Crystal; Symmetry; System; Method; Ionisation energy [eV]
PdRbCsSe2(010); Imm2, #44; 11.4 Å film; DFT (PBEsol); 3.90
ordered Mg0.5Cd0.25Zn0.25S(010); Cm, #8; 9.9 Å film; DFT-LDA; 6.48
α-Mg2C3(100); -; 15.8 Å film; hybrid DFT (HSE06); 5.23
MgBe2N2; P-3m1; (10-11) surface, 11.4 Å film; HISS; 5.00
Al2In2NP3(11-20); P3m1, #156; 7.7 Å film; mTASK; 5.56
AlY4Cl5(010); C2/m, #12; 3.7 Å film; DFT (PBEsol); 3.07
MgBi2O6; P42/mnm; (001) surface, 14.7 Å film; hybrid DFT (HSE06); 7.81
Ag2GeS2Se(100); Cmc21, #36; 5.9 Å film; DFT (PBEsol); 5.66